Calculated properties

Compound, Symmetry, Theory, Result
Nb2MnPt9, "P4/mmm, no. 123", OFR2, net spin moment 0.4 μB/atom
Ti2Co3Zn, "P-3m1, no. 164", PBEsol, V/N 12 Å³ per atom